First-principles data

r2SCAN+rVV10 with HSE06 band edges gives Ni at an interstitial site (Ni_i) in arsenic triselenide (As2Se3) in C2/m (remark: a lower state may be missing; less sure for a partly filled d or f shell; a charge may not be stable; this method missed its lab check) a (+/2+) thermodynamic transition level above the valence band edge of 0.29 eV, a (+/2+) thermodynamic transition level below the conduction band edge of 0.77 eV, a (0/+) thermodynamic transition level above the valence band edge of 0.39 eV and a (0/+) thermodynamic transition level below the conduction band edge of 0.67 eV.

r2SCAN+rVV10 predicts that polar orthorhombic ZrO2 (space group Pca2_1) with 12.5% of the cations replaced by La and 6.25% of the anions replaced by F (zero pressure, one Zr28La4O60F4 SQS) (remark: not checked against measurements) has a theoretical band gap (counting any defect levels) of 4.33 eV.